Simulation summary

formula  symmetry  case  theory  result
tetragonal Si2GeC  P-4m2  -  PET-MAD-S 1.6 (machine-learned potential)  bulk elastic modulus 124 GPa
Ga2AlAs2Sb  P3m1  (11-20) surface, 10.3 Å film  GGA-PBEsol  calculated lowest direct bandgap 0.875 eV